{"compound": "In2Rh3Ti", "space_group": "Cmmm", "method": "r2SCAN", "cell parameter a [Å]": 4.323, "cell length b [Å]": 12.98, "lattice constant c [Å]": 6.830, "density [g/cm³]": 10.16, "average nearest-neighbour interatomic distance [Å]": 2.690, "mean separation ⟨d⟩ between titanium and its 8 closest neighbors [Å]": 2.662}
{"compound": "In2SrI4", "space_group": "C2/m", "method": "r2SCAN-L", "CBM effective mass [m₀]": 0.79}
{"compound": "Zn3La5", "space_group": "P4/mmm", "system": "Al_Zn center (site 1 of 2), site fraction 1/12", "method": "HSE06", "remark": "doubtful: it includes the strain energy of another functional's geometry", "substitution energy [eV]": -0.10}
{"compound": "TlRbBr3", "space_group": "R-3", "system": "Zn_Tl center (site 1 of 2), site fraction 1/6", "method": "PBEsol", "substitution energy [eV]": -0.12}
{"compound": "(11-20) AuRbTe surface", "space_group": "P6_3/mmc", "system": "9.4 Å slab", "method": "PBEsol", "surface energy γ [J/m^2]": 0.26}
{"compound": "ZrWCoSi2", "space_group": "I-4m2", "system": "(100) surface, 7.5 Å film", "method": "BLYP", "D(E) averaged from about 0.2 eV below to about 0.2 eV above EF [states/eV per atom]": 0.837, "near-EF spin polarization [%]": -0.27, "maximum local spin moment [μB]": 0.167}
{"compound": "Ga3PdPt4La2", "space_group": "C222", "system": "Sn_Ga center (8-fold site), site fraction 1/9", "method": "HSE06", "remark": "doubtful: it includes the strain energy of another functional's geometry", "substitution energy [eV]": -0.10}
{"compound": "(10-11) AlB2-type VB2 surface", "space_group": "P6/mmm", "system": "15.6 Å slab", "method": "PBEsol", "D(E) averaged from about 0.2 eV below to about 0.2 eV above EF [states/eV per atom]": 0.371}
{"compound": "CaZr5N6", "system": "(010) film, about 15 Å thick ({110} on the underlying cubic axes), with As for the outermost N", "method": "HSE06", "electron work function [eV]": 4.44}
{"compound": "SnPd9Hf2", "space_group": "P4/mmm", "system": "Ag_Pd center (site 1 of 4), site fraction 1/18", "method": "PBEsol", "substitution energy [eV]": 0.99}
{"compound": "ZrIrCoZn", "space_group": "F-43m", "system": "(110) surface, 10.8 Å film", "method": "HSE06", "remark": "doubtful: it includes the strain energy of another functional's geometry", "surface energy γ [J/m^2]": 2.39}
{"compound": "Rb2MgMnF6", "space_group": "P4/mmm", "system": "Zn substituting for Mg, 1 in 4", "method": "PBEsol+DMFT", "remark": "not the ground state", "largest screened d-shell local moment in the paramagnetic phase [μB]": 4.913, "maximum equal-time d-shell moment [μB]": 4.922}
{"compound": "ZrTi3N2", "space_group": "Amm2", "system": "neutral Ti vacancy (site 2 of 2), 24-atom cell", "method": "AM05", "D(E) averaged from about 0.4 eV below to about 0.4 eV above EF [states/eV per atom]": 0.639}
{"compound": "Sn4NbTi", "space_group": "I4/mcm", "system": "Hf_Nb center, site fraction 1/4", "method": "TM", "remark": "doubtful: it includes the strain energy of another functional's geometry", "substitution energy [eV]": 0.13}
{"compound": "(001) CoLaGe2 surface", "space_group": "Cmcm", "system": "6.3 Å slab", "method": "PET-OMat-S (machine-learned potential)", "surface energy γ [J/m^2]": 1.07}
{"compound": "Ba8Ca", "space_group": "I4/mmm", "system": "(100) surface, 19.1 Å film", "method": "HSE06", "theoretical energy gap [eV]": 0.00}
{"compound": "Nb2TaZn3F18", "space_group": "Immm", "method": "r2SCAN", "density [g/cm³]": 3.923, "average nearest-neighbour interatomic distance [Å]": 1.978, "cell parameter a [Å]": 5.657, "cell length b [Å]": 7.985, "lattice constant c [Å]": 16.96, "mean separation ⟨d⟩ between niobium and its 6 closest neighbors [Å]": 1.997}
{"compound": "ordered Hf1.5Ti1.5Al0.25In0.75", "space_group": "Fmm2", "method": "PBEsol", "volume [Å³/atom]": 19.1}
{"compound": "Co2AlSi", "space_group": "P21", "method": "HSE06", "total magnetic moment per atom [μ_B/atom]": 0.28}
{"compound": "InLaMgSr", "system": "(110) surface slab, slab thickness of about 14 Å", "method": "r2SCAN", "electron work function [eV]": 3.17}
{"compound": "V2Ta3C5", "space_group": "I4/mmm", "method": "PET-OMAD-S (machine-learned potential)", "polycrystalline shear modulus in the Voigt-Reuss-Hill approximation [GPa]": 170.9, "VRH-averaged elastic modulus E [GPa]": 429.8, "stiffness matrix element C11 [GPa]": 531.0, "stiffness matrix element C12 [GPa]": 240.7, "stiffness matrix element C13 [GPa]": 131.5, "stiffness matrix element C33 [GPa]": 591.6}
{"compound": "YI3", "space_group": "R-3", "system": "2D form, number of layers: 2", "method": "r2SCAN+D3(BJ)", "theoretical Eg^dir [eV]": 3.436}
{"compound": "InLuI6", "space_group": "C2", "system": "2D form, number of layers: 2", "method": "HSE06+D3", "EA [eV]": 4.38}
{"compound": "BiGaNi2Ti2", "space_group": "I-42d", "method": "r2SCAN", "E_form [eV atom⁻¹]": -0.47}
{"compound": "(110) PdRhSc2 surface", "space_group": "P4/mmm", "system": "6.8 Å slab", "method": "vdW-DF-cx", "electron work function [eV]": 3.42}
{"compound": "ordered In0.75Ga0.25Te0.25S0.75", "space_group": "Pm", "system": "S_Te× center, pure-element reservoirs, 32-atom supercell", "method": "LDA", "remark": "doubtful: it includes the strain energy of another functional's geometry", "formation enthalpy [eV]": -0.71}
{"compound": "Zr2S3OI4", "space_group": "P1", "method": "rev-vdW-DF2", "E_form [eV atom⁻¹]": -1.35}
{"compound": "PdPt4Ru", "space_group": "P4/mmm", "method": "r2SCAN+D3(BJ)", "D(E) averaged from about 0.2 eV below to about 0.2 eV above EF [states/eV per atom]": 1.302}
{"compound": "Zr3NbGa2C2", "space_group": "P3m1", "system": "(11-20) surface, 8.1 Å film", "method": "HSE06", "theoretical energy gap [eV]": 0.00}
{"compound": "BaNa4As2", "space_group": "R-3m", "method": "OFR2", "CBM effective mass [m₀]": 0.11}
{"compound": "wurtzite MgSe", "space_group": "P63mc", "system": "Re substituting for Mg, 1 in 36", "method": "vdW-DF", "remark": "doubtful: the run may have ended in a false, metastable or unconverged electronic or spin state", "theoretical maximum gap around the Fermi energy [eV]": 2.103, "theoretical gap between the highest occupied and lowest unoccupied levels [eV]": 0.000, "experiment": "undoped MgSe (zincblende, F-43m): band gap = 4.0 eV"}
{"compound": "TiTe4", "space_group": "P4/mcc", "method": "HSE06", "D(E) averaged from about 0.2 eV below to about 0.2 eV above EF [states/eV per atom]": 0.137}